Simulation summary

TaFeRhZn (No. 216) by MACE-MPA-0 (machine-learned potential) -> formation energy per atom -0.31 eV per atom
TlCuMnSe₂ (No. 119), Bi replacing Mn (BiMn), 1 in 5 by GAM (remark: not the ground state; doubtful: it includes the strain energy of another functional's geometry) -> energy of substitution 1.81 eV
Sc₃InZn₂N₂ (No. 38) by r²SCAN (remark: doubtful: the cell and its end members may not have kept one structure) -> energy of mixing ΔE_mix (reference states: Sc₂ZnN and In₂ZnN, both in space group Cmcm) -77.81 meV atom⁻¹
Pb₂SO₄F₂(001) surface (No. 15), 12.3 Å film by PBEsol -> VBM depth below vacuum 5.82 eV
InAl₃P₃As (No. 25), neutral P-on-In antisite (PIn), 32-atom cell by HSE06 (remark: doubtful: the k-points may have missed a band edge, or a crossing of bands) -> computed energy gap between occupied and unoccupied states 0.493 eV
Ag₂Cu₂AlInGa₂Se₄Te₄ (No. 5) by PET-MAD-S 1.6 (machine-learned potential) -> isotropic shear modulus μ (Hill approximation) 19.47 GPa, polycrystalline Young's modulus (Hill) 51.84 GPa, maximum zone-centre vibrational frequency of the computational cell 318.9 cm^-1, energy of mixing ΔE_mix (reference states: AgCuAlGaSe₂Te₂ and AgCuInGaSe₂Te₂, both in space group C2) 3.130 meV atom⁻¹, Voigt-Reuss-Hill Poisson ratio ν_VRH 0.331, aggregate compressional wave velocity VP 3.707 km s⁻¹
YAg₅ (No. 216), neutral Y-on-Ag antisite (YAg) (6-fold site), 24-atom cell by vdW-DF-cx -> average DOS within approximately ±0.4 eV of the Fermi level 0.448 states/eV per atom
LaTaN₂O (No. 26), neutral N-site vacancy (VN) (5-fold site), 40-atom cell by r²SCAN -> mean outward NN displacement Δr around the defect 0.083 angstrom, maximum host-atom displacement Δr_max 0.276 angstrom
Y₃Sc₂Sb₃ (No. 193), La replacing Y (LaY), 5.56% La by LDA -> average DOS within approximately ±0.4 eV of the Fermi level 0.862 states/eV per atom
PbCdSn2Se3S (Cm) by LDA -> computed E_gap 0.30 eV
CoFe₃PtNi₃ (No. 8) by HSE06 -> net magnetization 1.75 μ_B/atom
HfRu3C (Pm-3m), B substituting for C, 1 in 8 by r²SCAN -> average DOS within approximately ±0.4 eV of the Fermi level 0.299 states/eV per atom
La2ScFeO6 (P-1) by PBEsol (remark: not the ground state) -> unit cell dimension a 5.582 angstrom, unit cell dimension b 5.596 angstrom, length of lattice vector c 5.632 angstrom
InGaPSb (No. 156), Se replacing Sb (SeSb), 1 in 9 by r2SCAN+D4 (remark: doubtful) -> energy of substitution -0.16 eV
AuAl (No. 162) by r²SCAN -> unit cell dimension a 7.394 angstrom, length of lattice vector c 4.782 angstrom
Hf4SnS7Se3 (P3m1), neutral Hf vacancy (site 4 of 4), 45-atom cell by r2SCAN+D3(BJ) -> computed energy gap between occupied and unoccupied states 0.000 eV
Mo3WS6 (Pm) by PBEsol -> V/N 15.9 Å³/atom
Zn2PN3 (Cmc21), Ge substituting for P, 1 in 6 by PBEsol (remark: doubtful) -> net magnetic moment of the simulation cell (spin only) 0.205 μB, largest on-site spin moment 0.022 μB
PbSn₂Te₃(100) surface (No. 71), 11.2 Å film by LDA (remark: doubtful) -> WF 4.57 eV
Sr₄Ag(001) surface (No. 87), 4.0 Å film by PET-OMat-S (machine-learned potential) -> surface energy γ 0.40 J m⁻²
YGa₃ (No. 166), Cd replacing Ga (CdGa) (12-fold site), 1 in 36 by BEEF-vdW -> average DOS within approximately ±0.4 eV of the Fermi level 0.327 states/eV per atom
Li2HfCl6 (R-3) by HISS -> computed direct band gap 6.436 eV, mh* (harmonic average over directions) 1.704 m_e
CsKS (No. 62) by SCAN -> median photon energy hν for optical transitions 6.457 eV
Ba₄CaF₁₀ (No. 87), neutral Ba-site vacancy (VBa), 30-atom cell, from the pure elements by r²SCAN -> formation energy E_f 13.95 eV